Task: estimate the GGA-PBEsol result for La$_4$NiPt$_3$Zn$_2$ (Cm).
Answer: electronic density of states near the Fermi level (within about 0.4 eV) 0.723 states/eV per atom, Hill shear modulus 27.80 GPa, modulus of elasticity (Hill average) 76.13 GPa, max. Γ phonon freq. (computed cell) 190.7 cm^-1, energy of mixing ΔE$_{mix}$ (reference states: La$_2$Ni$_2$Zn and La$_2$Pt$_2$Zn, both in space group Immm) -1.101 meV atom⁻¹ and ν$_H$ 0.369

Task: estimate the DFT-LDA result for Y2Ni4Ge2SbAs (Amm2).
Answer: electronic density of states near the Fermi level (within about 0.4 eV) 0.497 states/eV per atom and energy of mixing ΔE$_{mix}$ (reference states: YNi$_2$GeAs and YNi$_2$GeSb, both in space group I4mm) 1.296 meV atom⁻¹

Q: What does DFT-LDA give for Pt$_4$Ag (C2/m)?
A: The electronic density of states near the Fermi level (within about 0.4 eV) is 1.192 states/eV per atom.

Task: estimate the r2SCAN-L result for copper(II) carbodiimide (CuCN$_2$) (Cmcm) (remark: doubtful: a missing or small moment may come from starting with too little spin, or none).
Answer: electronic density of states near the Fermi level (within about 0.4 eV) 0.540 states/eV per atom

Task: estimate the r²SCAN result for VNbMoP$_3$ (R3).
Answer: electronic density of states near the Fermi level (within about 0.4 eV) 0.462 states/eV per atom

Task: estimate the GFN1-xTB (tight binding) result for TaSi$_7$C$_2$Ge$_6$ (Imm2).
Answer: electronic density of states near the Fermi level (within about 0.4 eV) 0.459 states/eV per atom

Task: estimate the WC result for CsCl-type PdCu.
Answer: electronic density of states near the Fermi level (within about 0.4 eV) 1.123 states/eV per atom

Task: estimate the r2SCAN+rVV10 result for CoAlRuCu (I4/mmm).
Answer: electronic density of states near the Fermi level (within about 0.4 eV) 0.610 states/eV per atom, spin polarization around the Fermi energy -21.51 % and largest single-site spin moment (m$_{max}$) 1.773 μB

Q: What does HSE give for CuAgIn (Cc)?
A: The electronic density of states near the Fermi level (within about 0.4 eV) is 0.176 states/eV per atom and the max. Γ phonon freq. (computed cell) is 200.7 cm^-1.

Task: estimate the revTPSS result for NiPTe (P3m1).
Answer: electronic density of states near the Fermi level (within about 0.4 eV) 0.444 states/eV per atom

Q: What does MS-PBEl give for V3Mo (Fm-3m)?
A: The electronic density of states near the Fermi level (within about 0.4 eV) is 1.411 states/eV per atom and the mixing energy relative to Mo and V in the Im$\bar{3}$m structure is -72.92 meV atom⁻¹.

Task: estimate the GGA-PBEsol result for Mg$_3$CdB$_8$ (P6/mmm).
Answer: electronic density of states near the Fermi level (within about 0.4 eV) 0.214 states/eV per atom, Hill shear modulus 102.3 GPa, modulus of elasticity (Hill average) 251.5 GPa, elastic stiffness coefficient c$_{11}$ 420.1 GPa, elastic stiffness coefficient c$_{12}$ 75.60 GPa and elastic stiffness coefficient c$_{13}$ 40.31 GPa